Computed values

Formula & Space group & Case & Theory & Result \\
\hline
HfO8Ti2W & Cm & - & DFT-LDA & average DOS within approximately ±0.4 eV of the Fermi level 0.326 states/eV per atom \\
ordered InAs0.75Sb0.25 & Cm & - & r²SCAN & formation enthalpy -0.33 eV atom⁻¹ \\
Co4Rh & R-3m & +1.5% strain applied along the [0001] axis & GGA-PBEsol & magnetic moment per atom 1.44 μB per atom \\
ordered Hg0.2Zn0.8S & R3m & - & revPBE & computed energy gap 1.24 eV \\